First-principles data

Sr₆Mg₂N (Fm3̄m, No. 225), neutral Sr self-interstitial (Srᵢ), 36-atom cell | hybrid DFT (HSE06) | density of states within about 0.4 eV of the Fermi level 0.748 states/eV per atom